Computed values

| Crystal | System | Method | Remark | Segregation energy from a substitutional site in bulk RhAl (negative if bound) [eV] |
|---|---|---|---|---|
| Σ5 (310)[001] symmetric tilt coincidence-site-lattice boundary in CsCl-type RhAl with Nb occupying the Al site | substituting for Al 1.9 Å from the boundary plane, one solute atom per 0.84 nm² | DFT (r2SCAN) | not checked against measurements | -0.99 |